First-principles data

Ti4NbRu5 (P4/m), (101) surface, 5.6 Å film
functional: DFT-PBEsol
E$_{surf}$: 3.0 J m-2

rock-salt GdN(001) surface, 14.8 Å film
functional: DFT-PBEsol
E$_{surf}$: 1.0 J m-2

cubic Au(111) surface (Fm$\bar{3}$m), 21.6 Å film
functional: DFT (LDA)
remark: doubtful: it includes the strain energy of another functional's geometry
E$_{surf}$: 1.3 J m-2
experimental value: Au (Fm-3m): mean surface energy 1.4 J/m² (solid-vapor)

zinc-blende AlN(110) surface, 6.2 Å film
functional: PBE+D3
remark: doubtful: it includes the strain energy of another functional's geometry
E$_{surf}$: 2.5 J m-2

WAlN2 (P3m1), (11-20) surface, 7.4 Å film
functional: DFT-r2SCAN
remark: doubtful: it includes the strain energy of another functional's geometry
E$_{surf}$: 1.4 J m-2

GaVC2 (R3m), (11-20) facet, 6.5-Å-thick slab
functional: DFT-PBEsol
E$_{surf}$: 2.0 J m-2

monoclinic CuF$_{2}$(010) surface (P2$_{1}$/c), 9.3 Å film
functional: PET-MAD-S 1.6 (machine-learned potential)
E$_{surf}$: 0.8 J m-2

trigonal Ga$_{2}$CO(11$\bar{2}$0) surface (P3m1), 8.3 Å film
functional: DFT-r2SCAN
remark: doubtful: it includes the strain energy of another functional's geometry
E$_{surf}$: 1.2 J m-2